Within r2SCAN ΔSCF on r2SCAN+rVV10 geometries, a C atom (bonded to 3 H and S) of intact adsorbed MeSH on adsorbate-free W (110) facet (coverage 0.88 per nm²) (remark: not checked against measurements; at best metastable, as a reacted form is lower) is found to have a core-level C 1s binding-energy shift (relative to C bonded to 3 H and S in gaseous MeSH, after adding the adsorbate-free surface's work function) of -1.67 eV, an initial-state part of the C 1s shift (relative to C bonded to 3 H and S in gaseous MeSH, after adding the adsorbate-free surface's work function) of 1.36 eV and a final-state (screening) part of the C 1s shift (relative to C bonded to 3 H and S in gaseous MeSH, after adding the adsorbate-free surface's work function) of -3.03 eV. Within HSE06 ΔSCF on r2SCAN+rVV10 geometries, a C atom (in C6H17HfN2Se; bonded to 3 H and N; one of 2 alike) of the adsorbed product of the step O-Hf(NEtMe)3* + H2Se → O-Hf(NEtMe)2(SeH)* + HNEtMe (earlier: Hf(NEtMe)4 binds at O-H and loses NEtMe as HNEtMe) on α-cristobalite SiO2(101) with 4.9 single silanols per nm² (coverage 0.61 per nm²) (remark: not checked against measurements; the product may have lower forms) is found to have a C 1s BE shift with respect to C attached to 3 H and one N in gas-phase tetrakis(ethylmethylamino)hafnium of -0.15 eV. Within r2SCAN ΔSCF on r2SCAN+rVV10 geometries, a C atom (in C5H9O2; bonded to H, O and 2 C) of reacted acetylacetone (enol) (turned into C5H9O2 (with H from the slab, on Si)) on silicon (100) surface in the 2×1 reconstruction with one hydrogen atom bonded to each dimer atom (coverage 0.85 per nm²) (remark: not checked against measurements; other products may be lower) is found to have a ΔBE(C 1s) vs. C bound to O and 2 C in Hacac(g), with bonds of 1.25, 1.43 and 1.50 Å to heavy atoms of -1.91 eV, an initial-state part of the C 1s shift (relative to C bonded to O and 2 C in gaseous Hacac, 1.25, 1.43 and 1.50 Å from its heavy neighbours) of -0.31 eV and a final-state (screening) part of the C 1s shift (relative to C bonded to O and 2 C in gaseous Hacac, 1.25, 1.43 and 1.50 Å from its heavy neighbours) of -1.60 eV. Within RPBE ΔSCF on r2SCAN+rVV10 geometries, a C atom (in C5H15N2Si; bonded to 3 H and N; C-N 1.47 Å; one of 2 alike) of reacted SiMe2(NMe2)2 (split into C5H15N2Si (on Mo) and CH3 (on Mo)) on bare Mo(110) (coverage 0.89 per nm²) (remark: not checked against measurements; other products may be lower) is found to have a work-function-corrected C 1s BE shift (adsorbate-free surface Φ added) relative to C bonded to 3 H and N in gas-phase Me2Si(NMe2)2 of -0.86 eV. A C atom (in C8H25N4Zr; bonded to 3 H and N; one of 8 alike) of reacted Zr(NMe2)4 (turned into C8H25N4Zr (with H from the slab, on Hf and O)) on am-HfO2 with a surface OH concentration of 6.7 per nm² (coverage 0.84 per nm²) was studied in HSE06 ΔSCF on r2SCAN+rVV10 geometries (remark: not checked against measurements; one small patch, and a learned potential made the glass; other products may be lower), where its C 1s core-electron binding energy shift (ΔCEBE) from C attached to 3 H and one N in gaseous Zr(N(CH3)2)4 equals -0.38 eV. The chlorine-carbon pair (ClO–CAl) in alpha-aluminum(III) oxide (charge +2, atom: C with 3 O at 1.29 to 1.30 Å, part of the defect) was studied in r2SCAN ΔSCF (remark: such values missed their lab check; less sure, as charge may have moved towards the hole), where its C 1s core-level shift with respect to C_Al in the +1 charge state equals 0.18 eV and its final-state component of the C 1s CLS (vs. C_Al with q = +1) equals 0.06 eV. Within r2SCAN ΔSCF on r2SCAN+rVV10 geometries, a C atom (bonded to 3 H and C) of intact adsorbed BuNH2 on H-covered Ru(0001) (θ = 1 ML, fcc sites) (coverage 0.99 per nm²) (remark: not checked against measurements; the hole is probably overscreened in this small cell) is found to have a core-level C 1s binding-energy shift (relative to C bonded to 3 H and C in gaseous BuNH2, after adding the adsorbate-free surface's work function) of -0.59 eV and a final-state (screening) part of the C 1s shift (relative to C bonded to 3 H and C in gaseous BuNH2, after adding the adsorbate-free surface's work function) of -1.43 eV. Within r2SCAN ΔSCF on r2SCAN+rVV10 geometries, a C atom (in CO2; bonded to 2 O, and to N of the surface) of reacted CO2 (turned into CH2NO2 (with NH2 from the slab, on Si)) on NH2/NH-terminated a-Si3N4 (4.3 NH2 nm⁻², 4.3 NH nm⁻²) (coverage 0.86 per nm²) (remark: not checked against measurements; one small patch, and a learned potential made the glass; the surface is metastable, as it has a lower form; other products may be lower; less sure, as electrons probably drifted into a level that the hole pulls down) is found to have a C 1s chemical shift referenced to the carbon atom bonded to 2 O in the free CO2 molecule of -3.45 eV and a core-hole screening part of the C 1s CLS relative to C coordinated to 2 O in an isolated CO2 molecule of -2.53 eV.